At the PBE level, the β-platinum(II) iodide (010) surface (17.0 Å film) shows an electron affinity χ of 4.97 eV.